1. 1T-HfTe2 (P-3m1): DFT-LDA N(E) within ~0.2 eV of E<sub>F</sub> 0.319 states/eV per atom, mean Fermi speed 5.570 10⁵ m/s
2. CdAg<sub>3</sub> (Pm-3m): LDA (VWN) N(E) within ~0.2 eV of E<sub>F</sub> 0.276 states/eV per atom, mean Fermi speed 12.56 10⁵ m/s
3. Pd<sub>5</sub>AuC<sub>2</sub> (C2): r2SCAN-L N(E) within ~0.2 eV of E<sub>F</sub> 0.327 states/eV per atom
4. ScTiSnN (P-3m1): LDA (VWN) N(E) within ~0.2 eV of E<sub>F</sub> 0.494 states/eV per atom
5. NiPtCu<sub>6</sub> (P4/mmm): HSE06 hybrid DFT N(E) within ~0.2 eV of E<sub>F</sub> 0.261 states/eV per atom
6. Sc3TiSn2N2 (P3m1), +0.8% biaxial strain in the (0001) plane: DFT-LDA N(E) within ~0.2 eV of E<sub>F</sub> 0.415 states/eV per atom
7. BaMg2Au2 (I4/mmm), +1.5% uniaxial strain along [001], other dimensions held: r2SCAN meta-GGA N(E) within ~0.2 eV of E<sub>F</sub> 0.434 states/eV per atom, E<sub>strained</sub> − E<sub>unstrained</sub> 0.936 meV atom⁻¹, longitudinal stress in uniaxial tension (+) or compression (−) 0.954 GPa
8. Fe6GaGe (P-6m2): r2SCAN meta-GGA N(E) within ~0.2 eV of E<sub>F</sub> 0.540 states/eV per atom, spin polarization ratio near the Fermi energy -27.81 %, largest single-site spin moment (m<sub>max</sub>) 2.623 μB
9. TaSn (I4/mmm), on the lattice of VSn: WC N(E) within ~0.2 eV of E<sub>F</sub> 0.800 states/eV per atom, mean Fermi speed 3.951 10⁵ m/s
10. Pt<sub>2</sub>Cu<sub>3</sub>Al<sub>5</sub> (P4/mmm), under uniaxial strain of +1.2% in the [110] direction: HSE06 hybrid DFT N(E) within ~0.2 eV of E<sub>F</sub> 0.208 states/eV per atom
11. Np<sub>2</sub>Pt<sub>2</sub>In (P4/mbm): PBEsol+SOC (remark: not the ground state) N(E) within ~0.2 eV of E<sub>F</sub> 2.411 states/eV per atom, largest single-site spin moment (m<sub>max</sub>) 3.020 μB, max. abs. orbital moment on a single atom 3.188 μB
12. C15 TaCr<sub>2</sub>: r2SCAN meta-GGA N(E) within ~0.2 eV of E<sub>F</sub> 0.856 states/eV per atom, Hill-averaged shear modulus G<sub>H</sub> 84.11 GPa, polycrystalline Young's modulus (Hill) 227.7 GPa, elastic stiffness constant C<sub>11</sub> 349.4 GPa, elastic stiffness constant C<sub>12</sub> 214.6 GPa, elastic stiffness constant C<sub>44</sub> 97.53 GPa
13. Ba<sub>2</sub>AgAuIn (Imm2), under uniaxial strain of -1.2% in the [010] direction: vdW-DF2 (remark: doubtful: it relaxed to a cell whose proportions differ from the given one's by over 8%) N(E) within ~0.2 eV of E<sub>F</sub> 0.800 states/eV per atom, E<sub>strained</sub> − E<sub>unstrained</sub> 0.394 meV atom⁻¹, longitudinal stress in uniaxial tension (+) or compression (−) -0.272 GPa
14. PdZnO<sub>2</sub> (R-3m): AM05 N(E) within ~0.2 eV of E<sub>F</sub> 0.675 states/eV per atom, mean Fermi speed 3.751 10⁵ m/s
15. MoPt3Cu2 (P4/mmm), +0.5% biaxial strain in the (001) plane: vdW-DF-C09 N(E) within ~0.2 eV of E<sub>F</sub> 0.612 states/eV per atom
16. TiTa<sub>2</sub>Ge<sub>2</sub> (P4/mbm), [001], [100] shear strain component = +6.75%: rMS-RPBEl N(E) within ~0.2 eV of E<sub>F</sub> 0.332 states/eV per atom